Computed values

r2SCAN+D3(BJ)-ATM+SOC gives the Ti-Ir-Ga compound TiIrGa5 in P4/mmm (remark: doubtful: it includes the strain energy of another functional's geometry) a ΔEf of -0.4 eV per atom.
DFT (LDA) gives the Ti-Fe compound Ti4Fe in I4/m (remark: doubtful: it includes the strain energy of another functional's geometry) a ΔEf of -0.1 eV per atom.
DFT (LDA) gives SnPbCd2Br4I4 in P-1 (remark: doubtful: it includes the strain energy of another functional's geometry) a ΔEf of -1.0 eV per atom.
hybrid DFT (HSE06) gives a two-dimensional structure of Ag2TcBr6 (silver technetium bromide) in R-3 (1 monolayer) (remark: doubtful: it includes the strain energy of another functional's geometry) a ΔEf of -0.4 eV per atom.
optB88-vdW predicts that HfZr2N in Immm (remark: doubtful: it includes the strain energy of another functional's geometry) has a ΔEf of -1.1 eV per atom.
r2SCAN+SOC gives the Y-Au-In compound YAu2In in P63/mmc (remark: doubtful: it includes the strain energy of another functional's geometry) a ΔEf of -0.8 eV per atom.
PET-MAD-S 1.6 (machine-learned potential) gives InBP2 in R3m a ΔEf of 0.0 eV per atom.
r2SCAN+rVV10 gives SrIrCoB2 (strontium iridium cobalt boride) in I-4m2 a ΔEf of -0.5 eV per atom.
HSE06+D3(BJ) predicts that a two-dimensional structure of WReTe4 (tungsten rhenium telluride) in P-1 (1 monolayer) (remark: doubtful: it includes the strain energy of another functional's geometry) has a ΔEf of 0.1 eV per atom.
DFT (r2SCAN) predicts that the Ca-Ni-Cu-Sn compound Ca2NiCuSn4 in Amm2 has a ΔEf of -0.4 eV per atom.
DFT-PBEsol predicts that Zr3Ga7 in C2/m has a ΔEf of -0.6 eV per atom.
DFT (LDA) gives the La-Au-Zn-Al compound LaAu2ZnAl2 in P-3m1 (remark: doubtful: it includes the strain energy of another functional's geometry) a ΔEf of -0.6 eV per atom.